Task: estimate the scalar-relativistic Hartree-Fock result for the He–Zn pair (neutral atoms, isolated) (lowest electronic state found, relative to the separated-atom limit) (remark: not checked against measurements).
Answer: interaction energy ΔE_int at 2 Å 0.800 eV, interaction energy ΔE_int at 2.2 Å 0.510 eV, interaction energy ΔE_int at 2.4 Å 0.322 eV, interaction energy ΔE_int at 2.6 Å 0.201 eV, interaction energy ΔE_int at 2.8 Å 0.124 eV and interaction energy ΔE_int at 3 Å 0.076 eV

Task: estimate the scalar-relativistic CCSD(T) result for the Be–Ir pair (neutral atoms, isolated) (lowest electronic state found, relative to the separated-atom limit) (remark: not checked against measurements).
Answer: interaction energy ΔE_int at 0.15 Å 8963.6 eV, interaction energy ΔE_int at 0.2 Å 4938.4 eV, interaction energy ΔE_int at 0.25 Å 3014.0 eV, interaction energy ΔE_int at 0.3 Å 1975.4 eV, interaction energy ΔE_int at 0.35 Å 1346.4 eV and interaction energy ΔE_int at 0.4 Å 939.4 eV

Q: What does scalar-relativistic MP2 give for the Rh–Xe pair (neutral atoms, isolated) (lowest electronic state found, relative to the separated-atom limit) (remark: not checked against measurements)?
A: The interaction energy ΔE_int at 0.8 Å is 676.2 eV, the interaction energy ΔE_int at 0.9 Å is 430.5 eV, the interaction energy ΔE_int at 1 Å is 276.2 eV, the interaction energy ΔE_int at 1.1 Å is 176.3 eV, the interaction energy ΔE_int at 1.2 Å is 113.0 eV and the interaction energy ΔE_int at 1.3 Å is 72.91 eV.

Task: estimate the scalar-relativistic ωB97M-V result for an isolated pair of neutral Cs and La atoms (lowest electronic state found, relative to the separate atoms) (remark: not checked against measurements).
Answer: interaction energy ΔE_int at 1.4 Å 91.32 eV, interaction energy ΔE_int at 1.5 Å 66.33 eV, interaction energy ΔE_int at 1.6 Å 47.15 eV, interaction energy ΔE_int at 1.8 Å 24.22 eV, interaction energy ΔE_int at 2 Å 12.27 eV and interaction energy ΔE_int at 2.2 Å 5.894 eV

Q: What does scalar-relativistic ωB97M-V give for the He–Os pair (neutral atoms, isolated) (lowest electronic state found, relative to the separated-atom limit) (remark: not checked against measurements)?
A: The interaction energy ΔE_int at 0.1 Å is 9338.5 eV, the interaction energy ΔE_int at 0.125 Å is 6376.5 eV, the interaction energy ΔE_int at 0.15 Å is 4549.2 eV, the interaction energy ΔE_int at 0.2 Å is 2517.7 eV, the interaction energy ΔE_int at 0.25 Å is 1530.4 eV and the interaction energy ΔE_int at 0.3 Å is 1002.0 eV.

Task: estimate the scalar-relativistic r2SCAN result for an isolated pair of neutral Na and Ag atoms (lowest electronic state found, relative to the separate atoms) (remark: not checked against measurements).
Answer: interaction energy ΔE_int at 0.5 Å 1010.8 eV, interaction energy ΔE_int at 0.6 Å 571.0 eV, interaction energy ΔE_int at 0.7 Å 341.6 eV, interaction energy ΔE_int at 0.8 Å 213.9 eV, interaction energy ΔE_int at 0.9 Å 138.1 eV and interaction energy ΔE_int at 1 Å 90.30 eV

Q: What does scalar-relativistic MP2 give for a single gas-phase pair of neutral Pt atoms (lowest electronic state found, relative to the separated-atom limit) (remark: not checked against measurements; lacks spin-orbit coupling, which matters here)?
A: The interaction energy ΔE_int at 1.2 Å is 127.1 eV, the interaction energy ΔE_int at 1.3 Å is 80.02 eV, the interaction energy ΔE_int at 1.4 Å is 48.61 eV, the interaction energy ΔE_int at 1.5 Å is 28.70 eV, the interaction energy ΔE_int at 1.6 Å is 16.27 eV and the interaction energy ΔE_int at 1.8 Å is 2.955 eV.

Task: estimate the scalar-relativistic PBE0 result for the Sc–Hg pair (neutral atoms, isolated) (lowest electronic state found, relative to the separated-atom limit) (remark: not checked against measurements).
Answer: interaction energy ΔE_int at 2.2 Å 1.795 eV, interaction energy ΔE_int at 2.4 Å 0.828 eV, interaction energy ΔE_int at 2.6 Å 0.318 eV and interaction energy ΔE_int at 2.8 Å 0.040 eV

Task: estimate the scalar-relativistic ωB97M-V result for the Zn–Ta pair (neutral atoms, isolated) (lowest electronic state found, relative to the separated-atom limit) (remark: not checked against measurements).
Answer: interaction energy ΔE_int at 0.35 Å 7719.3 eV, interaction energy ΔE_int at 0.4 Å 5198.1 eV, interaction energy ΔE_int at 0.45 Å 3630.3 eV, interaction energy ΔE_int at 0.5 Å 2604.6 eV, interaction energy ΔE_int at 0.6 Å 1392.1 eV and interaction energy ΔE_int at 0.7 Å 756.3 eV

Q: What does scalar-relativistic ωB97M-V give for the I–Ir pair (neutral atoms, isolated) (lowest electronic state found, relative to the separated-atom limit) (remark: not checked against measurements)?
A: The interaction energy ΔE_int at 0.9 Å is 514.8 eV, the interaction energy ΔE_int at 1 Å is 326.1 eV and the interaction energy ΔE_int at 1.1 Å is 209.2 eV.

Task: estimate the scalar-relativistic CCSD(T) result for the C–Ge pair (neutral atoms, isolated) (lowest electronic state found, relative to the separated-atom limit) (remark: not checked against measurements).
Answer: interaction energy ΔE_int at 1.5 Å -1.929 eV

Q: What does scalar-relativistic r2SCAN give for the He–Mg pair (neutral atoms, isolated) (lowest electronic state found, relative to the separated-atom limit) (remark: not checked against measurements)?
A: The interaction energy ΔE_int at 0.05 Å is 5043.3 eV, the interaction energy ΔE_int at 0.07 Å is 3249.6 eV, the interaction energy ΔE_int at 0.1 Å is 1966.9 eV, the interaction energy ΔE_int at 0.125 Å is 1396.2 eV, the interaction energy ΔE_int at 0.15 Å is 1032.3 eV and the interaction energy ΔE_int at 0.2 Å is 612.8 eV.

Q: What does scalar-relativistic MP2 give for the Cr–Pt pair (neutral atoms, isolated) (lowest electronic state found, relative to the separated-atom limit) (remark: not checked against measurements)?
A: The interaction energy ΔE_int at 0.8 Å is 405.4 eV and the interaction energy ΔE_int at 0.9 Å is 237.5 eV.

Q: What does scalar-relativistic CCSD(T) give for the Se–I pair (neutral atoms, isolated) (lowest electronic state found, relative to the separated-atom limit) (remark: not checked against measurements)?
A: The interaction energy ΔE_int at 0.8 Å is 544.5 eV, the interaction energy ΔE_int at 0.9 Å is 336.8 eV, the interaction energy ΔE_int at 1 Å is 215.8 eV, the interaction energy ΔE_int at 1.1 Å is 142.8 eV, the interaction energy ΔE_int at 1.2 Å is 96.15 eV and the interaction energy ΔE_int at 1.3 Å is 64.92 eV.

Task: estimate the scalar-relativistic CCSD(T) result for the Sr–Os pair (neutral atoms, isolated) (lowest electronic state found, relative to the separated-atom limit) (remark: not checked against measurements; lacks spin-orbit coupling, which matters here).
Answer: interaction energy ΔE_int at 1.1 Å 140.8 eV, interaction energy ΔE_int at 1.2 Å 87.79 eV, interaction energy ΔE_int at 1.3 Å 54.67 eV, interaction energy ΔE_int at 1.4 Å 33.69 eV, interaction energy ΔE_int at 1.5 Å 20.38 eV and interaction energy ΔE_int at 1.6 Å 12.05 eV

Task: estimate the scalar-relativistic MP2 result for the Sc–Se pair (neutral atoms, isolated) (lowest electronic state found, relative to the separated-atom limit) (remark: not checked against measurements).
Answer: interaction energy ΔE_int at 1.3 Å 32.34 eV, interaction energy ΔE_int at 1.4 Å 20.91 eV, interaction energy ΔE_int at 1.5 Å 12.57 eV, interaction energy ΔE_int at 1.6 Å 6.499 eV, interaction energy ΔE_int at 1.8 Å -0.501 eV and interaction energy ΔE_int at 2 Å -3.445 eV

Q: What does scalar-relativistic Hartree-Fock give for an isolated pair of neutral F and I atoms (lowest electronic state found, relative to the separate atoms) (remark: not checked against measurements)?
A: The interaction energy ΔE_int at 0.5 Å is 941.9 eV, the interaction energy ΔE_int at 0.6 Å is 537.8 eV, the interaction energy ΔE_int at 0.7 Å is 328.8 eV, the interaction energy ΔE_int at 0.8 Å is 208.3 eV, the interaction energy ΔE_int at 0.9 Å is 129.5 eV and the interaction energy ΔE_int at 1 Å is 77.79 eV.

Q: What does scalar-relativistic ωB97M-V give for the Na–Nb pair (neutral atoms, isolated) (lowest electronic state found, relative to the separated-atom limit) (remark: not checked against measurements)?
A: The interaction energy ΔE_int at 0.5 Å is 923.9 eV, the interaction energy ΔE_int at 0.6 Å is 511.7 eV, the interaction energy ΔE_int at 0.7 Å is 296.4 eV, the interaction energy ΔE_int at 0.8 Å is 183.6 eV, the interaction energy ΔE_int at 0.9 Å is 120.6 eV and the interaction energy ΔE_int at 1 Å is 82.27 eV.

Q: What does scalar-relativistic MP2 give for an isolated pair of neutral C and Te atoms (lowest electronic state found, relative to the separate atoms) (remark: not checked against measurements)?
A: The interaction energy ΔE_int at 0.45 Å is 909.2 eV, the interaction energy ΔE_int at 0.5 Å is 680.4 eV, the interaction energy ΔE_int at 0.6 Å is 389.1 eV, the interaction energy ΔE_int at 0.7 Å is 231.9 eV, the interaction energy ΔE_int at 0.8 Å is 144.4 eV and the interaction energy ΔE_int at 0.9 Å is 92.95 eV.

Q: What does scalar-relativistic MP2 give for the Sr–La pair (neutral atoms, isolated) (lowest electronic state found, relative to the separated-atom limit) (remark: not checked against measurements)?
A: The interaction energy ΔE_int at 1.5 Å is 44.98 eV, the interaction energy ΔE_int at 1.6 Å is 31.89 eV, the interaction energy ΔE_int at 1.8 Å is 15.84 eV, the interaction energy ΔE_int at 2 Å is 7.925 eV and the interaction energy ΔE_int at 2.2 Å is 3.938 eV.

Q: What does scalar-relativistic CCSD(T) give for the Sr–Pb pair (neutral atoms, isolated) (lowest electronic state found, relative to the separated-atom limit) (remark: not checked against measurements; lacks spin-orbit coupling, which matters here)?
A: The interaction energy ΔE_int at 1.8 Å is 15.21 eV, the interaction energy ΔE_int at 2 Å is 7.754 eV, the interaction energy ΔE_int at 2.2 Å is 3.940 eV, the interaction energy ΔE_int at 2.4 Å is 1.642 eV, the interaction energy ΔE_int at 2.6 Å is 0.179 eV and the interaction energy ΔE_int at 2.8 Å is -0.579 eV.

Task: estimate the scalar-relativistic PBE0 result for an isolated pair of neutral Li and Zn atoms (lowest electronic state found, relative to the separate atoms) (remark: not checked against measurements).
Answer: interaction energy ΔE_int at 2.2 Å 0.262 eV, interaction energy ΔE_int at 2.4 Å -0.002 eV and interaction energy ΔE_int at 2.6 Å -0.126 eV

Q: What does scalar-relativistic MP2 give for the Nb–Xe pair (neutral atoms, isolated) (lowest electronic state found, relative to the separated-atom limit) (remark: not checked against measurements)?
A: The interaction energy ΔE_int at 0.8 Å is 643.3 eV, the interaction energy ΔE_int at 0.9 Å is 413.9 eV, the interaction energy ΔE_int at 1 Å is 276.3 eV, the interaction energy ΔE_int at 1.1 Å is 187.8 eV, the interaction energy ΔE_int at 1.2 Å is 128.5 eV and the interaction energy ΔE_int at 1.3 Å is 88.96 eV.

Task: estimate the scalar-relativistic LDA result for the Mg–Cs pair (neutral atoms, isolated) (lowest electronic state found, relative to the separated-atom limit) (remark: not checked against measurements).
Answer: interaction energy ΔE_int at 1.1 Å 86.44 eV, interaction energy ΔE_int at 1.2 Å 62.61 eV, interaction energy ΔE_int at 1.3 Å 45.82 eV, interaction energy ΔE_int at 1.4 Å 33.60 eV, interaction energy ΔE_int at 1.5 Å 24.64 eV and interaction energy ΔE_int at 1.6 Å 18.10 eV

Q: What does scalar-relativistic Hartree-Fock give for the N–Bi pair (neutral atoms, isolated) (lowest electronic state found, relative to the separated-atom limit) (remark: not checked against measurements; lacks spin-orbit coupling, which matters here)?
A: The interaction energy ΔE_int at 1.4 Å is 12.48 eV, the interaction energy ΔE_int at 1.5 Å is 7.406 eV, the interaction energy ΔE_int at 1.6 Å is 4.249 eV, the interaction energy ΔE_int at 1.8 Å is 1.189 eV and the interaction energy ΔE_int at 2 Å is 0.271 eV.

Task: estimate the scalar-relativistic r2SCAN result for the Mg–Hf pair (neutral atoms, isolated) (lowest electronic state found, relative to the separated-atom limit) (remark: not checked against measurements; lacks spin-orbit coupling, which matters here).
Answer: interaction energy ΔE_int at 2.6 Å -0.123 eV and interaction energy ΔE_int at 2.8 Å -0.365 eV

Task: estimate the scalar-relativistic MP2 result for the Sc–Os pair (neutral atoms, isolated) (lowest electronic state found, relative to the separated-atom limit) (remark: not checked against measurements; lacks spin-orbit coupling, which matters here; less sure, as one determinant describes the pair poorly).
Answer: interaction energy ΔE_int at 2 Å -3.131 eV

Task: estimate the scalar-relativistic PBE0 result for the C–S pair (neutral atoms, isolated) (lowest electronic state found, relative to the separated-atom limit) (remark: not checked against measurements).
Answer: interaction energy ΔE_int at 0.35 Å 702.3 eV, interaction energy ΔE_int at 0.4 Å 498.4 eV, interaction energy ΔE_int at 0.45 Å 363.4 eV, interaction energy ΔE_int at 0.5 Å 272.2 eV, interaction energy ΔE_int at 0.6 Å 164.1 eV and interaction energy ΔE_int at 0.7 Å 105.5 eV

Task: estimate the scalar-relativistic ωB97M-V result for the In–La pair (neutral atoms, isolated) (lowest electronic state found, relative to the separated-atom limit) (remark: not checked against measurements).
Answer: interaction energy ΔE_int at 0.8 Å 745.4 eV, interaction energy ΔE_int at 0.9 Å 469.5 eV, interaction energy ΔE_int at 1 Å 297.6 eV, interaction energy ΔE_int at 1.1 Å 193.0 eV, interaction energy ΔE_int at 1.2 Å 129.0 eV and interaction energy ΔE_int at 1.3 Å 88.46 eV

Q: What does scalar-relativistic r2SCAN give for an isolated pair of neutral Li and Ru atoms (lowest electronic state found, relative to the separate atoms) (remark: not checked against measurements)?
A: The interaction energy ΔE_int at 1.4 Å is 3.459 eV, the interaction energy ΔE_int at 1.5 Å is 2.077 eV, the interaction energy ΔE_int at 1.6 Å is 1.111 eV, the interaction energy ΔE_int at 1.8 Å is -0.187 eV and the interaction energy ΔE_int at 2 Å is -1.013 eV.

Task: estimate the scalar-relativistic r2SCAN result for the He–F pair (neutral atoms, isolated) (lowest electronic state found, relative to the separated-atom limit) (remark: not checked against measurements).
Answer: interaction energy ΔE_int at 2 Å 0.048 eV and interaction energy ΔE_int at 2.2 Å 0.015 eV

Q: What does scalar-relativistic CCSD(T) give for the Cd–Bi pair (neutral atoms, isolated) (lowest electronic state found, relative to the separated-atom limit) (remark: not checked against measurements; lacks spin-orbit coupling, which matters here)?
A: The interaction energy ΔE_int at 2 Å is 5.134 eV, the interaction energy ΔE_int at 2.2 Å is 2.199 eV, the interaction energy ΔE_int at 2.4 Å is 0.997 eV, the interaction energy ΔE_int at 2.6 Å is 0.369 eV and the interaction energy ΔE_int at 2.8 Å is 0.065 eV.